According to r2SCAN, RuPtCo4Si6 (#121) has a DOS near E_F (about ±0.4 eV) of 0.613 states/eV per atom.
According to r2SCAN, GeBiSbTe4 (C2/m) (remark: doubtful: the average over energy may be far from the value at the Fermi level itself, and can even change the other way) has a DOS near E_F (about ±0.4 eV) of 0.394 states/eV per atom.
According to vdW-DF-cx, Ga2NAs (#8) (ε_biax = -1% in the (001) plane) has a DOS near E_F (about ±0.4 eV) of 0.091 states/eV per atom, a strain energy of 1.865 meV/atom and an avg. in-plane stress (+ = tension) of -1.646 GPa.
According to r2SCAN, Ti7C3N4 (R3m) (-0.75% biaxial strain in the (11-20) plane) has a DOS near E_F (about ±0.4 eV) of 0.305 states/eV per atom, a strain energy of 2.099 meV/atom and an avg. in-plane stress (+ = tension) of -4.693 GPa.
At the r2SCAN level, Mg4WSiO8 (P3m1) (on the lattice of Mg4GeSiO8) shows a DOS near E_F (about ±0.4 eV) of 0.397 states/eV per atom.
At the PBE level, Ti8C5 (#166) (ε_biax = -0.75% in the (0001) plane) shows a DOS near E_F (about ±0.4 eV) of 0.508 states/eV per atom, a strain energy of 1.875 meV/atom and an avg. in-plane stress (+ = tension) of -3.143 GPa.
According to LDA (VWN), Fe7Pt8Ni (#65) has a DOS near E_F (about ±0.4 eV) of 0.960 states/eV per atom, an electron spin polarization in an energy window around E_F of -27.68 % and a largest atomic spin magnetic moment of 2.859 μB.
According to r2SCAN, Ge2InGa3S8 (C222) has a DOS near E_F (about ±0.4 eV) of 0.186 states/eV per atom.
At the PBE level, ordered Si1.5Ge0.5C (#156) (P = 6 GPa) shows a DOS near E_F (about ±0.4 eV) of 0.183 states/eV per atom.
According to AM05, Sc5FeN6 (#164) (remark: doubtful) has a DOS near E_F (about ±0.4 eV) of 0.226 states/eV per atom and an electron spin polarization in an energy window around E_F of -76.55 %.
According to LDA, MoNb5CN5 (P3m1) (at 8 GPa) has a DOS near E_F (about ±0.4 eV) of 0.482 states/eV per atom.
According to LDA, CuMn4FeS8 (#216) has a DOS near E_F (about ±0.4 eV) of 0.689 states/eV per atom, an electron spin polarization in an energy window around E_F of -8.51 % and a largest atomic spin magnetic moment of 2.192 μB.
At the LDA level, MnSb2Se4 (#12) (non-spin-polarized) shows a DOS near E_F (about ±0.4 eV) of 1.123 states/eV per atom.
According to PBE, NbPCl (#187) (P = 1.5 GPa) has a DOS near E_F (about ±0.4 eV) of 0.626 states/eV per atom.
According to LDA, Hf2TiN3 (P-3m1) has a DOS near E_F (about ±0.4 eV) of 0.344 states/eV per atom.
According to LDA, TaNbCN (#8) ([010] axis strained by -3.6%, remaining dimensions unchanged) has a DOS near E_F (about ±0.4 eV) of 0.368 states/eV per atom.
According to PBEsol, HfZr3Ti2N6 (#38) (ε_biax = -3% in the (001) plane) (remark: doubtful) has a DOS near E_F (about ±0.4 eV) of 0.337 states/eV per atom.
According to PBEsol, TiTa2Nb3N6 (#8) has a DOS near E_F (about ±0.4 eV) of 0.354 states/eV per atom.
At the LDA level, CoAgAl2 (P4/mmm) (spins alternating (110) planes) shows a DOS near E_F (about ±0.4 eV) of 0.470 states/eV per atom, a largest atomic spin magnetic moment of 0.000 μB and a total energy with respect to the ferromagnetically initialised solution of 4.43 meV per Co atom.
At the PBE level, Ga3O4 (#74) (at the lattice parameters of Al3O4) shows a DOS near E_F (about ±0.4 eV) of 0.167 states/eV per atom.
At the WC level, SrEu (#65) (+4.5% shear, axes [010] and [001]) shows a DOS near E_F (about ±0.4 eV) of 2.178 states/eV per atom and a largest atomic spin magnetic moment of 6.926 μB.
At the PBEsol level, La3In4Cl (#140) (ε_biax = -1.5% in the (100) plane) shows a DOS near E_F (about ±0.4 eV) of 0.435 states/eV per atom, a strain energy of 5.460 meV/atom and an avg. in-plane stress (+ = tension) of -2.162 GPa.
According to PBEsol, Si (Pm-3m) (at 10 GPa) has a DOS near E_F (about ±0.4 eV) of 0.400 states/eV per atom.
At the PBE level, TaSiC2 (#156) (ε_biax = +1% in the (0001) plane) (remark: doubtful) shows a DOS near E_F (about ±0.4 eV) of 0.190 states/eV per atom.
At the rev-vdW-DF2 level, ScB2N3 (#194) shows a DOS near E_F (about ±0.4 eV) of 0.229 states/eV per atom.
According to PBEsol, Ru4AlGaO8 (F-43m) has a DOS near E_F (about ±0.4 eV) of 0.565 states/eV per atom, an electron spin polarization in an energy window around E_F of -35.77 % and a largest atomic spin magnetic moment of 0.507 μB.
At the r2SCAN level, W3MoSi8 (P2/m) shows a DOS near E_F (about ±0.4 eV) of 0.097 states/eV per atom.
According to PBE, PdFePtNi9 (#99) has a DOS near E_F (about ±0.4 eV) of 1.262 states/eV per atom, an electron spin polarization in an energy window around E_F of -58.71 % and a largest atomic spin magnetic moment of 2.882 μB.
According to PBEsol, Hf5ZrN6 (#10) (uniaxial strain ε = +0.5% along [010]) has a DOS near E_F (about ±0.4 eV) of 0.297 states/eV per atom, a strain energy of 0.321 meV/atom and a uniaxial stress σ (positive in tension) of 1.828 GPa.
At the optB86b-vdW level, Ti5Nb2NiSi8 (#6) (+2% (001) biaxial strain, out-of-plane dimension fixed) shows a DOS near E_F (about ±0.4 eV) of 0.513 states/eV per atom.
At the LDA level, LiAlNbP3 (#40) (remark: doubtful: the average over energy may be far from the value at the Fermi level itself, and can even change the other way) shows a DOS near E_F (about ±0.4 eV) of 0.328 states/eV per atom.
At the PBE level, Ge2BiSb3Te8 (C222) shows a DOS near E_F (about ±0.4 eV) of 0.373 states/eV per atom.